Simulation summary

Calculations on a surface Mo atom (bonded to 10 Mo, and to Si of the adsorbate; 0.1 Å below the adsorbate-free surface's top heavy atom) beside the adsorbed product of the step SiCl4 → SiCl3* + Cl* on clean Mo(110) (surface coverage 0.89 nm⁻²) with r2SCAN on r2SCAN+rVV10 geometries (remark: the product may have lower forms) yield a Bader atomic charge q(Mo) in the electronic ground state of -0.07 e and a final-state partial charge on Mo from Bader analysis, including the charge of the core hole of -0.57 e.